DFT results

Crystal & Symmetry & Case & Theory & Result \\
\hline
ilmenite-type NaNbO3 & R-3 & temperature: 300, carriers: holes, doping: 19 & DFT-r2SCAN & thermoelectric power factor (PF) anisotropy ratio, best/worst axis, with hole doping optimized for the best axis (AMSET, T = 300 K) 5.1; p-type zT_max at 300 K for an assumed κ_lat 0.73; deformation potential constant for holes 1.8 eV; ion-clamped dielectric constant passed to AMSET 3.7; ε_s (AMSET input) 14.1; effective phonon energy for polar optical scattering 64 meV \\
sulvanite Cu3NbS4 & P-43m & temperature: 300, carriers: holes, doping: 19 & DFT-r2SCAN & thermoelectric power factor (PF) anisotropy ratio, best/worst axis, with hole doping optimized for the best axis (AMSET, T = 300 K) 1.0; p-type zT_max at 300 K for an assumed κ_lat 0.43; deformation potential constant for holes 0.5 eV; ion-clamped dielectric constant passed to AMSET 6.1; ε_s (AMSET input) 6.4 \\
karrooite (MgO5Ti2) & - & temperature: 300, carriers: holes, doping: 19 & r²SCAN+U & thermoelectric power factor (PF) anisotropy ratio, best/worst axis, with hole doping optimized for the best axis (AMSET, T = 300 K) 2.7; p-type zT_max at 300 K for an assumed κ_lat 0.38; deformation potential constant for holes 2.4 eV; ion-clamped dielectric constant passed to AMSET 4.6; ε_s (AMSET input) 21.2 \\